Simulation summary

HSE06@PBE run on Al2InAs3 (P3m1, No. 156) finished: computed smallest direct gap = 1.577 eV
GW (G₀W₀@PBEsol) run on ScInAlN3 (P3m1), +2% uniaxial strain along [0001] finished: computed smallest direct gap = 3.392 eV